DFT results

Within r2SCAN meta-GGA, the Sr-La-Rh-Ga compound SrLaRh2Ga4 (Amm2) is found to have an interband ε2 (0.5 eV) of 73, an interband ε2 (0.75 eV) of 45, an interband ε2 (1 eV) of 30, an interband ε2 (1.25 eV) of 28, an interband ε2 (1.5 eV) of 22 and an interband ε2 (2 eV) of 13.

Within r2SCAN meta-GGA, HfV5Mo6 (Immm) is found to have an interband ε2 (3 eV) of 24 and an interband ε2 (5 eV) of 14.

Within r2SCAN meta-GGA, La2Ga3Si (Fmmm) is found to have an interband ε2 (3 eV) of 16 and an interband ε2 (5 eV) of 8.8.

Within r2SCAN meta-GGA, PbTaSe2 (P-6m2) is found to have an interband ε2 (0.5 eV) of 14, an interband ε2 (0.75 eV) of 14, an interband ε2 (1 eV) of 7.9, an interband ε2 (1.25 eV) of 4.7, an interband ε2 (1.5 eV) of 18 and an interband ε2 (2 eV) of 9.0.

Within r2SCAN meta-GGA, the Sc-Ni-Sn compound Sc6Ni5Sn (Cmmm) is found to have an interband ε2 (3 eV) of 12 and an interband ε2 (5 eV) of 9.8.

the zirconium gallium germanide Zr4GaGe3 (Pm) was studied in r2SCAN meta-GGA, where its interband ε2 (3 eV) equals 15 and its interband ε2 (5 eV) equals 11.

Within r2SCAN meta-GGA, EuGe (Cmcm) is found to have an interband ε2 (3 eV) of 12 and an interband ε2 (5 eV) of 7.9.

Within r2SCAN meta-GGA, the Au-In-Sn compound AuInSn (Pnma) is found to have an interband ε2 (0.5 eV) of 69, an interband ε2 (0.75 eV) of 55, an interband ε2 (1 eV) of 36, an interband ε2 (1.25 eV) of 32, an interband ε2 (1.5 eV) of 40 and an interband ε2 (2 eV) of 32.